First-principles data

According to PBEsol, Br2 Cl4 K1 Mg1 Sb1 [C2, #5] has a mh* (harmonic average over directions) of 2.791 m_e, a shear modulus (VRH average) of 5.60 GPa, a VRH Young's modulus of 14.96 GPa, a maximum zone-centre vibrational frequency of the computational cell of 289.3 1/cm, an energy relative to the composition-weighted average of KMgSbCl6 and KMgSbBr6 in their P312 forms of -0.562 meV per atom and a Poisson's ratio (Hill) of 0.335.
At the SevenNet-0 (machine-learned potential) level, ordered Zn0.75Cd0.25GeN2 [P1, #1] shows a heat of formation of -0.17 eV atom⁻¹.
At the LDA level, a (0 0 1) slab of F1 O3 Se1 Y1 [P21/c, #14] (3.5 Å film) shows an electron affinity of 2.91 eV.
At the LAK level, the (110) surface of GaAsO4 [C2221] (10.0 Å film) shows a computed smallest valence-to-conduction band gap at the same k-point of 3.850 eV.
According to PET-MAD-S 1.6 (machine-learned potential), Hf1 Rh3 Ta2 Zn6 [Cmm2, #35] has a heat of formation of -0.31 eV atom⁻¹.
At the HSE06 level, a Ti_Si center in B2 iron monosilicide (1 in 16) (remark: doubtful: the average over energy may be far from the value at the Fermi level itself, and can even change the other way) shows a density of states N(E) averaged over approximately EF ± 0.4 eV of 0.053 states/eV per atom.
According to RS-DDH, a neutral V_Cl center (site 3 of 3) in Cl3 Cr1 Rb1 [C2/c, #15] (40-atom cell) (remark: not the ground state; doubtful) has a computed largest energy gap near the Fermi level of 1.659 eV.
At the HSE06 level, a (0 0 1) slab of Hf4 N5 Nb1 [I4/m, #87] (4.5 Å film) (remark: doubtful: it includes the strain energy of another functional's geometry) shows a surface energy σ of 1.48 J/m^2.